First-principles data

crystal, symmetry, expt., method, formation energy [eV/atom]
Li3Mn2ZnP3, Imm2, -, r2SCAN+rVV10, -0.68
cubic Na(BH4)2, Fm-3m, -, r2SCAN, 0.08
tetragonal TaOBr3, P4_2/mnm, -, r2SCAN+rVV10, -1.65
TlReO4, Cmcm, -, r2SCAN, -1.63
Sr2FeRhO6, C2/m, -, r2SCAN+U, -2.11
rhombohedral NaTlSe2, R-3m, -, r2SCAN+rVV10, -0.66
tetragonal ZnCrReO6, P4_2nm, -, r2SCAN+rVV10, -1.91
rhombohedral KPt3Br7, R3, -, r2SCAN+rVV10, -0.53
orthorhombic MoNiP, Pnma, -, r2SCAN, -0.55
tetragonal RbKMg2P2, P4/nmm, -, r2SCAN+rVV10, -0.81
RbLi2NbS4, I-42m, -, r2SCAN, -1.36
trigonal Rb2CrO4, P-3m1, "Rb2CrO4 (orthorhombic, Pnma): formation enthalpy -1411 kJ/mol (298 K)", r2SCAN+U, -2.05
orthorhombic UCoSi, Pnma, -, r2SCAN, -0.45
Hf2NiPt, Pmn21, -, r2SCAN, -0.83
cubic YRhTe, F-43m, -, r2SCAN, -1.24
hexagonal Li5AgAs2, P-6m2, -, r2SCAN+rVV10, -0.67